First-principles data

WC predicts that CoPt2Pd5 (space group I4/mmm) (no spin) has a density of states within about 0.4 eV of the Fermi level of 1.909 states/eV per atom.

r²SCAN gives WMoN2 (space group #187) (on the lattice of NbMoN2) (remark: doubtful: the result may have an error that comes from the set-up or the analysis) a bulk modulus of 330 GPa.